| formula | case | method | interatomic Cl-La distance in the activated complex (bond made by the reaction) [Å] | interatomic Si-F distance in the activated complex (bond made by the reaction) [Å] | Si-Cl separation at the saddle point (bond broken in the reaction) [Å] | F-La separation at the saddle point (bond broken in the reaction) [Å] | lower bound on the magnitude of the transition-state imaginary frequency [cm⁻¹] |
|---|---|---|---|---|---|---|---|
| (0001) LaF₃ | ligand transfer F* + SiHCl(CH3)2 → Cl* + SiHF(CH3)2, which hands Cl to a top La atom (originally bonded to 9 F), lateral cell area of 1.33 nm² | r2SCAN+rVV10 | 3.03 | 1.91 | 2.25 | 2.56 | 81 |